DFT results

With PET-OMat-S (machine-learned potential), we obtain for In$_{2}$Al$_{2}$As$_{3}$Sb (R3m, No. 160) an elastic stiffness coefficient c$_{44}$ of 22.32 GPa, a ν$_{VRH}$ of 0.287, an empirical Vickers hardness estimate of 3.825 GPa, a polycrystalline longitudinal sound velocity of 4.256 km/s, a transverse wave speed c$_{T}$ in a polycrystalline solid of 2.327 km/s and a Debye temperature derived from elastic moduli of 254.5 K.
Calculations on Ag$_{2}$Sb (Fm$\bar{3}$m, No. 225) with DFT (LDA) yield an elastic stiffness coefficient c$_{44}$ of 7.16 GPa, a ν$_{VRH}$ of 0.470, a polycrystalline longitudinal sound velocity of 3.336 km/s, a transverse wave speed c$_{T}$ in a polycrystalline solid of 0.788 km/s and a Debye temperature derived from elastic moduli of 95.65 K.
Calculations on AgZnIn (F$\bar{4}$3m, No. 216) with DFT-HSE06 yield an elastic stiffness coefficient c$_{44}$ of 9.60 GPa, a ν$_{VRH}$ of 0.439, a polycrystalline longitudinal sound velocity of 3.036 km/s, a transverse wave speed c$_{T}$ in a polycrystalline solid of 1.005 km/s and a Debye temperature derived from elastic moduli of 122.4 K.
With PET-MAD-S 1.6 (machine-learned potential), we obtain for YRh2Sn (I4/mmm) (remark: doubtful: it relaxed to a cell whose proportions differ from the given one's by over 8%) an elastic stiffness coefficient c$_{44}$ of 57.80 GPa, a ν$_{VRH}$ of 0.412, a polycrystalline longitudinal sound velocity of 4.340 km/s, a transverse wave speed c$_{T}$ in a polycrystalline solid of 1.681 km/s and a Debye temperature derived from elastic moduli of 216.2 K.